Calculated properties

At the r²SCAN+rVV10 level, Co₂MnSn (110) (Fm3̄m) grown on AlAs (110) (F4̄3m) (remark: this method failed a lab check: work of separation) shows a work of interfacial separation of 1.98 J m-2.
At the r²SCAN+rVV10 level, SrMg (100) (Pm3̄m) grown on KLaO₂ (101̄4) (R3̄m) (remark: this method failed a lab check: work of separation) shows a work of interfacial separation of 0.78 J m-2.
At the r²SCAN+rVV10 level, Bi₄Se₃ (0001) (R3̄m) grown on CaMg₂N₂ (0001) (P3̄m1) (remark: this method failed a lab check: work of separation) shows a work of interfacial separation of 0.55 J m-2.
According to r²SCAN+rVV10, As₂Te₃ (001) (C2/m) grown on SrF₂ (111) (Fm3̄m) has a work of interfacial separation of 0.26 J m-2, a minimum interfacial distance of 2.95 Å and an interface dipole barrier of 0.20 eV.
At the r²SCAN+rVV10 level, Pt₂Ge (101̄0) (P6̄2m) grown on CaTiSiO₅ (100) (P2₁/c) (remark: this method failed a lab check: work of separation) shows a work of interfacial separation of 0.80 J m-2.
At the r²SCAN+rVV10 level, Si₃N₄ (101̄0) (P6₃/m) grown on As₂Te₃ (001) (C2/m) shows a work of interfacial separation of 1.12 J m-2, a minimum interfacial distance of 1.91 Å and an interface dipole barrier of 1.35 eV.
At the r²SCAN+rVV10 level, P6/mmm LaCu2(10-11) on P4/mmm SrNb4O6(001) shows a work of interfacial separation of 1.81 J m-2, a minimum interfacial distance of 2.43 Å and a CPD of 0.19 eV.
At the r²SCAN+rVV10 level, Ta₂O₅ (111) (C2/c) grown on CaMoO₄ (112) (I4₁/a) shows a work of interfacial separation of 1.24 J m-2, a minimum interfacial distance of 2.11 Å and an interface dipole barrier of 0.88 eV.